DFT results

1. B24C5As [P1], close pair: DFT-PBEsol (remark: doubtful: the reference from which the result counts may be unsound) defect pairing energy (negative when pairing is favourable) 0.500 eV
2. Br7 Na2 Te1 Tl6 [No. 8], middle pair: DFT-r2SCAN defect pairing energy (negative when pairing is favourable) -0.655 eV